Simulation summary

## Ga$_2$AsN in Pmc2$_1$
PET-OMat-S (machine-learned potential) results
energy relative to the composition-weighted average of GaN and GaAs in their P63mc forms: 214.3 meV per atom